With r2SCAN, we obtain for Rb2CaCl4 (space group I4/mmm, tetragonal) a calculated density of 2.50 g/cm3, an energy above the lowest-energy combination of other phases of 18 meV atom⁻¹ and an energy of cohesion of 3.72 eV atom⁻¹.
Calculations on Pr2TeS (space group R3m, rhombohedral) with r²SCAN+rVV10 yield a calculated density of 6.49 g/cm3, an energy above the lowest-energy combination of other phases of -8 meV atom⁻¹ and a total DOS at the Fermi energy of 0.09 per eV per atom.
With r²SCAN+rVV10, we obtain for 24R-SiC (space group R3m) a calculated density of 3.23 g/cm3, an energy above the lowest-energy combination of other phases of -318 meV atom⁻¹ and an energy of cohesion of 6.59 eV atom⁻¹. In the lab, SiC (6H, P63mc) shows a density of 3.21 g/cm³ (calculated from cell, X-ray). In the lab, SiC (phase not stated) shows a cohesive energy of 283 kcal/mol (heat of vaporization).
Calculations on scheelite-type CaMoO4 with r²SCAN+rVV10 yield a calculated density of 4.34 g/cm3, an energy above the lowest-energy combination of other phases of -204 meV atom⁻¹ and an energy of cohesion of 6.05 eV atom⁻¹. Measurements on CaMoO4 (I41/a) find a density of 4.34 g/cm³ (powellite, average specific gravity of natural samples).
With r2SCAN, we obtain for AcMgIn2 (space group Pnma) a calculated density of 6.66 g/cm3, an energy above the lowest-energy combination of other phases of 31 meV atom⁻¹, an energy of cohesion of 3.01 eV atom⁻¹ and a total DOS at the Fermi energy of 0.49 per eV per atom.
With r2SCAN, we obtain for langasite-type Ba3Ga3TaSi2O14 a calculated density of 5.48 g/cm3, an energy above the lowest-energy combination of other phases of -23 meV atom⁻¹ and an energy of cohesion of 6.03 eV atom⁻¹.
Calculations on cubic HfMo2O8 (space group P213, cubic) with r2SCAN yield a calculated density of 4.31 g/cm3, an energy above the lowest-energy combination of other phases of -5 meV atom⁻¹ and an energy of cohesion of 6.22 eV atom⁻¹.
Calculations on Ni4Si (space group I4/m) with r2SCAN yield a calculated density of 8.39 g/cm3, an energy above the lowest-energy combination of other phases of 58 meV atom⁻¹, an energy of cohesion of 4.93 eV atom⁻¹ and a total DOS at the Fermi energy of 0.88 per eV per atom.
With r2SCAN, we obtain for LiNi4Cu7 (space group P4mm) a calculated density of 8.53 g/cm3, an energy above the lowest-energy combination of other phases of 29 meV atom⁻¹, an energy of cohesion of 3.94 eV atom⁻¹ and a total DOS at the Fermi energy of 0.58 per eV per atom.
Calculations on ErNi2Al3 (space group P6/mmm, hexagonal) with BEEF-vdW yield a calculated density of 6.37 g/cm3, an energy above the lowest-energy combination of other phases of -10 meV atom⁻¹ and a total DOS at the Fermi energy of 0.38 per eV per atom.
With r2SCAN, we obtain for BaCrTeO6 (space group C2, monoclinic) a calculated density of 5.16 g/cm3, an energy above the lowest-energy combination of other phases of 30 meV atom⁻¹ and an energy of cohesion of 4.81 eV atom⁻¹.
With r2SCAN, we obtain for Ba2CaMgAl2F14 (space group C2/c) a calculated density of 4.26 g/cm3, an energy above the lowest-energy combination of other phases of -9 meV atom⁻¹ and an energy of cohesion of 5.44 eV atom⁻¹. Experiment gives it a density of 4.18 g/cm³ (usovite, measured specific gravity).
Calculations on CaTi3O7 (space group Pnma, orthorhombic) with r2SCAN yield a calculated density of 3.37 g/cm3, an energy above the lowest-energy combination of other phases of 92 meV atom⁻¹ and an energy of cohesion of 6.57 eV atom⁻¹.
With r2SCAN, we obtain for stannite CuZn2InS4 a calculated density of 4.46 g/cm3, an energy above the lowest-energy combination of other phases of 5 meV atom⁻¹ and an energy of cohesion of 3.44 eV atom⁻¹.
Calculations on Li2ZrTeO6 (space group R3, rhombohedral) with r2SCAN yield a calculated density of 5.11 g/cm3, an energy above the lowest-energy combination of other phases of -3 meV atom⁻¹ and an energy of cohesion of 5.11 eV atom⁻¹.
Calculations on Ruddlesden-Popper Ca3Ti2O7 with PBEsol yield a calculated density of 3.86 g/cm3 and an energy above the lowest-energy combination of other phases of 8 meV atom⁻¹. Experimentally, it has a density of 3.75 g/cm³ (annealed at 1200 C).
With r²SCAN+rVV10, we obtain for Gd2Hg (space group I4/mmm, tetragonal) a calculated density of 10.18 g/cm3, an energy above the lowest-energy combination of other phases of -48 meV atom⁻¹, an energy of cohesion of 3.54 eV atom⁻¹ and a total DOS at the Fermi energy of 0.60 per eV per atom.
With r²SCAN+rVV10, we obtain for BiCdS2Br (space group C2/m) a calculated density of 6.24 g/cm3, an energy above the lowest-energy combination of other phases of -21 meV atom⁻¹ and an energy of cohesion of 3.03 eV atom⁻¹.
Calculations on NaNbO3 (space group Pmc21, orthorhombic) with r2SCAN yield a calculated density of 4.58 g/cm3, an energy above the lowest-energy combination of other phases of -49 meV atom⁻¹ and an energy of cohesion of 5.95 eV atom⁻¹. When NaNbO3 (orthorhombic, Pbcm) is measured, the density is 4.55 g/cm³.
Calculations on Cu2BeSnSe4 (space group I-4, tetragonal) with r²SCAN+rVV10 yield a calculated density of 5.57 g/cm3, an energy above the lowest-energy combination of other phases of 19 meV atom⁻¹ and an energy of cohesion of 3.78 eV atom⁻¹.
Calculations on Gd3InO6 (space group Ia-3) with r2SCAN yield a calculated density of 7.50 g/cm3, an energy above the lowest-energy combination of other phases of 43 meV atom⁻¹ and an energy of cohesion of 6.36 eV atom⁻¹.
Calculations on MnCo7 (space group Im-3m, cubic) with r2SCAN yield a calculated density of 8.60 g/cm3, an energy above the lowest-energy combination of other phases of -8 meV atom⁻¹, an energy of cohesion of 4.61 eV atom⁻¹ and a total DOS at the Fermi energy of 0.72 per eV per atom.
Calculations on La16CuO16Se3S8 (space group Cm, monoclinic) with r2SCAN yield a calculated density of 5.56 g/cm3, an energy above the lowest-energy combination of other phases of 50 meV atom⁻¹ and an energy of cohesion of 6.37 eV atom⁻¹.
With optB86b-vdW, we obtain for Ca4Se3 (space group R-3m, rhombohedral) a calculated density of 3.33 g/cm3, an energy above the lowest-energy combination of other phases of 49 meV atom⁻¹ and a total DOS at the Fermi energy of 0.17 per eV per atom.